DFT results

crystal, space group, case, functional, remark, result
V_O–H complex near the Al2SiO5/GaN(0001) interface, -, "GaN(000-1)/a-Al2SiO5, N face, interface 2, distance 1.1 Å into a-Al2SiO5", HISS, one site in one model; not checked against measurements, "binding energy of H relative to a free H atom (positive if bound), charge state +1 before and after binding 3.77 eV; E_b vs. free H atom (E_F = E_c of GaN, > 0 if bound) 1.91 eV"
N1 V1, P-6m2, "cadmium diffusing by the vacancy mechanism, substitutional on the N site, paired with a N vacancy, chemical potentials limited by the elemental phases or spontaneous vacancy formation, competing compounds neglected", PBEsol on r2SCAN geometries, the same calculation in r2SCAN missed its lab check; a structure wasn't relaxed in its final electronic state; an upper bound; diffusion in real samples may be far faster, Q with thermal equilibrium vacancies (V-rich limit) 3.45 eV; Q with thermal equilibrium vacancies (N-rich limit) 6.20 eV
Ge dangling bond with two Ge back bonds and one O back bond near the Ge(001)/GeO2 interface after Br addition, -, distance from interface 1 into the Ge: 0.8 Å, HSE06, "one site in one model; the site was built around H, so may be tight; a lower structure may be missing; not checked against measurements", "reaction energy ΔE for passivation with a reservoir of Br2 molecules (Fermi level in the middle of the germanium band gap, negative when exothermic) -0.62 eV; ΔE_pass (from HBr, 1/2 H2 released, E_F at Ge midgap, negative if exothermic) -0.08 eV"
diamond cubic Si, Fd-3m, "Pt on Si's site next to Sb on Si's site, net spin 0 μB at charge +1 and 1 μB at charge 0", HSE06, -, (0/+) level relative to the valence band maximum 0.56 eV; (0/+) level's depth below the conduction band minimum 0.57 eV
monoclinic Ga2O3, -, "tin-on-gallium substitution adjacent to a zinc-on-gallium substitution, most favourable atomic arrangement for each defect charge", DD-r2SCAN, not checked against measurements, "relaxation volume of the defect with charge 0 9.6 Å3; dE_f/dε for biaxial strain in the (001) plane, tension positive, q = 0 -166 meV/%; slope of defect formation energy vs. axial tensile strain, uniaxial stress in the [100] direction, q = 0 -35 meV/%"
"amorphous multicomponent oxide with In, Ga and Zn cations in a mole ratio of 3:1:2", -, "Ga atom (bonded to 4 O; 3.55 Å from the defect) at an O vacancy with one H 4.4 Å away (charge -1; as H on metal; the missing O was bonded to 3 In; the metals nearest to the vacant site are In at 1.5 Å, In at 2.2 Å, Ga at 2.5 Å, In at 2.7 Å and In at 3.5 Å)", r2SCAN, "not checked against measurements; a learned potential made the glass; it may ionize in a larger cell; metals trap two of the electrons, and in HSE06 such forms are almost never as stable as charge +1; includes a lasting rearrangement of the glass; without the cell's charged background, about 0.2 eV higher per unit of positive charge; with the core hole its sign may differ", initial-state Ga 1s core-level shift (CLS) from the mean Ga binding energy in the defect-free film 0.10 eV; initial-state chemical shift of the Ga 1s XPS binding energy from the same atom's defect-free value 0.11 eV
N2H4* → 2 NH2* on Cl-precovered Ru(0001) (5.9 Cl/nm²), -, A = 1.02 nm², RPBE//rev-vdW-DF2, -, "barrier height from the adsorbed reactant to the transition state 0.54 eV; E_a,rev (from separately adsorbed products) 1.55 eV; ΔΔE_TS (covered − clean, each vs. gas phase) 0.14 eV"
Ti2CN, I41/amd, "In on N's site, an ordered alloy", r2SCAN, not checked against measurements, dissolution energy of In with bulk In and N2 as reference states 10.17 eV
"shorted FeCAP made of (001)-oriented Pca21 Hf0.5Zr0.5O2 and (100)-oriented, oxygen-terminated RuO2 electrodes", -, "8 cation planes thick, ordered alloy, rutile RuO2 strained to fit the film, abrupt single-domain model, polarization counted from cubic fluorite, with 1 O removed for each outermost cation at its top interface, polarized away from the top interface, at the interface that the polarization points toward", r2SCAN+rVV10, not checked against measurements; an electrode reconstructed; the film reconstructed here, d_int (last cation plane of the film to first plane of the electrode) 1.44 Å; buckling of the first electrode layer 0.54 Å; electrode Bader charge (half nearest the interface) -2.72 e/nm²; mean Bader charge on the outermost oxygen atoms of the film -1.16 e; signed distance from the film's outermost cation plane to its outermost oxygen atom (outward positive) 1.22 Å
alpha-quartz SiO2, P3221, "Ge on Si's site next to interstitial Li, charge 0, spin 1/2, about C1 symmetry, nucleus: O with 1 Si at 1.60 Å and 1 Ge at 1.81 Å, 1.81 Å from the atom with the most spin", DD-PBE0 on HSE06 geometries, this charge is never the stable one, ¹⁷O hyperfine coupling (A_xx + A_yy + A_zz)/3 -128 MHz; anisotropic ¹⁷O hyperfine coupling constant b (A∥ = a + 2b) -28.0 MHz; ¹⁷O quadrupole coupling constant -4.91 MHz; local spin population from Voronoi analysis 0.164 electrons
baddeleyite-type HfO2, -, "magnesium-on-hafnium substitution adjacent to a titanium-on-hafnium substitution, charge -1, spin 1/2, about C1 symmetry, nucleus: Ti with 7 O at 1.78 to 2.40 Å, part of the defect, 4.2 Å from the atom with the most spin", r2SCAN on HSE06 geometries, not checked against measurements; this charge is never the stable one, quadrupole coupling constant eQV_zz/h for titanium-47 -20.6 MHz
"amorphous multicomponent oxide with In, Ga and Zn cations in a mole ratio of 2:3:1", -, "H atom (neighbours Ga at 1.61 Å (which has 3 O), In at 2.08 Å (5 O); nearest O at 2.65 and 2.67 Å) at an O vacancy with one H 3.3 Å away (charge 0; as H on metal; the missing O was bonded to 2 In, 1 Ga and 1 Zn; the metals nearest to the vacant site are In at 1.9 Å, In at 2.0 Å, In at 2.6 Å, In at 2.8 Å and Ga at 3.4 Å)", r2SCAN, a learned potential made the glass; this form is never the stable one in HSE06, site-projected s spin magnetisation (PAW sphere) 0.003 electrons